compound	symmetry	case	theory	result
Sb2Te2S	R-3m, no. 166	orbitals: S Sb Te	r2SCAN+D4	Te p-orbital character of the VBM in the freestanding monolayer 54 %; S s contribution to the monolayer conduction band minimum 5 %; S p contribution to the monolayer conduction band minimum 0.00 %; Sb s contribution to the monolayer conduction band minimum 8 %; Sb p contribution to the monolayer conduction band minimum 50 %; Te s contribution to the monolayer conduction band minimum 10 %
InGeTe	R-3m, no. 166	orbitals: Ge In Te	r2SCAN+rVV10	Te p-orbital character of the VBM in the freestanding monolayer 49 %; Ge s contribution to the monolayer conduction band minimum 54 %; Ge p contribution to the monolayer conduction band minimum 34 %; In s contribution to the monolayer conduction band minimum 1 %; In p contribution to the monolayer conduction band minimum 1 %; Te s contribution to the monolayer conduction band minimum 0.00 %
Bi2O2(TeO3)	Aem2	orbitals: Bi O Te	r2SCAN+rVV10	Te p-orbital character of the VBM in the freestanding monolayer 3 %; Bi s contribution to the monolayer conduction band minimum 2 %; Bi p contribution to the monolayer conduction band minimum 28 %; O s contribution to the monolayer conduction band minimum 10 %; O p contribution to the monolayer conduction band minimum 13 %; Te s contribution to the monolayer conduction band minimum 0.00 %